At the AM05 level, a Zr_Y center in LaYOs4 (space group F-43m) (on 1 of 4 sublattice sites) shows a density of states within about 0.4 eV of the Fermi level of 1.082 states/eV per atom.
According to PET-OMAD-S+D3(BJ) (machine-learned potential), a (010)-oriented surface of Rb2ZnGe (space group Cmcm) (d_slab = 19.6 Å) has a surface energy of 0.63 J/m2.
At the r2SCAN meta-GGA level, Pd8AgTe2 (space group C2/m) shows a formation energy of -0.21 eV/atom.
According to r2SCAN meta-GGA, a Ge_Bi center in FrRb2Au3Bi2 (space group R-3m) (on 1 of 8 sublattice sites) (remark: doubtful: the moment doesn't fit the electron count, so bands are partly filled on this k-mesh) has a net spin moment of the cell of 0.749 μB and a largest spin moment on one atom of 0.115 μB.
At the r2SCAN meta-GGA level, Ta substituting for Sc in ScVFe4 (space group F-43m) (1 in 4) (remark: doubtful) shows a lattice constant a of 6.876 Å, a mean distance from the doped site to its 16 nearest neighbours of 2.869 Å and a change in volume per atom of -1.487 %.
According to HSEsol, BaV3O8 (space group R-3) has a largest spin moment on one atom of 0.822 μB.
According to r2SCAN meta-GGA, the (001) surface of BaCrO4 (space group Cmcm) (7.9 Å film) has a surface energy of 0.26 J/m2.
According to TASK, a (100)-oriented surface of Mg2AgGaS4 (space group I-42m) (d_slab = 8.5 Å) has an electron affinity of 3.72 eV.